Calculated properties

[DFT (r2SCAN)] La3Ni6Sb5 (Pmmn, No. 59): N(E_F) with SOC = 0.64 per eV per atom
[r²SCAN+rVV10] Bi3La3Y (P2_13, No. 198): N(E_F) with SOC = 0.54 per eV per atom
[DFT (r2SCAN)] MnNi4Pt (Cmmm, No. 65): N(E_F) with SOC = 0.67 per eV per atom, SOC-corrected cohesive energy = 4.65 eV per atom
[DFT (r2SCAN)] Gd2Ni2Sn (Cmmm, No. 65): N(E_F) with SOC = 0.67 per eV per atom
[r²SCAN+rVV10] BaHfSe3 (P6_3/mmc, No. 194): N(E_F) with SOC = 0.018 per eV per atom
[DFT (r2SCAN)] HfNi2Zn (Fm-3m): N(E_F) with SOC = 0.58 per eV per atom, SOC-corrected cohesive energy = 4.58 eV per atom
[DFT (r2SCAN)] SrPtAs2 (Cmcm): N(E_F) with SOC = 0.30 per eV per atom
[DFT (r2SCAN)] Ga2IrZr6 (P-62m, No. 189): N(E_F) with SOC = 1.10 per eV per atom
[DFT (r2SCAN)] BaMgSn (P6_3/mmc, No. 194): N(E_F) with SOC = 0.08 per eV per atom
[DFT (r2SCAN)] MgHfAgIn (P4mm): N(E_F) with SOC = 0.50 per eV per atom
[DFT (r2SCAN)] CaLa2Ni8Pt (R-3m): N(E_F) with SOC = 0.58 per eV per atom, SOC-corrected cohesive energy = 4.61 eV per atom
[DFT (r2SCAN)] SbTiV2 (P4_2/mmc, No. 131): N(E_F) with SOC = 0.71 per eV per atom
[r²SCAN+rVV10] CeCs3Np3S8 (R-3m, No. 166): N(E_F) with SOC = 0.59 per eV per atom
[DFT (r2SCAN)] CoHf5Mn4 (P4/mmm, No. 123): N(E_F) with SOC = 0.76 per eV per atom, SOC-corrected cohesive energy = 4.86 eV per atom
[DFT (r2SCAN)] VIr (Cmmm): N(E_F) with SOC = 0.58 per eV per atom, SOC-corrected cohesive energy = 6.09 eV per atom
[DFT (r2SCAN)] Ba2AmRuO6 (Fm-3m): N(E_F) with SOC = 0.50 per eV per atom